With r2SCAN, we obtain for CaGa2As2 (P2/m) a mean Bader effective charge Q<sub>B</sub> of Ca of 1.45 e, a mean Bader effective charge Q<sub>B</sub> of Ga of 0.52 e and a mean Bader effective charge Q<sub>B</sub> of As of -1.24 e.
With r2SCAN, we obtain for Y<sub>3</sub>Mg (P4/mmm) an absorption cross section per unit volume of a small sphere in water from 400 to 700 nm of 21 μm²/μm³ and an absorption cross section per unit volume of a small sphere in water from 700 to 1350 nm of 7.3 μm²/μm³.
Calculations on NaLaSn2Se4 (P2/m) with r²SCAN with spin–orbit coupling yield a spin-splitting energy ΔE (VB) of 0.00 meV, an α (VB spin splitting) of 0.00 eV Å, a conduction-band spin splitting of 0.00 meV and a spin-splitting coefficient α for conduction electrons of 0.00 eV Å.
Calculations on Ca<sub>4</sub>Au<sub>3</sub>Ge (Pmm2) with r2SCAN yield an Au 5d orbital occupancy per atom of 9.8, a mean energy of the filled gold 5d states measured from the Fermi level of -4.73 eV, a Ge 4s orbital occupancy per atom of 1.8, a mean energy of the filled germanium 4s states measured from the Fermi level of -8.09 eV, a Ge 4p orbital occupancy per atom of 3.9 and a mean energy of the filled germanium 4p states measured from the Fermi level of -1.73 eV.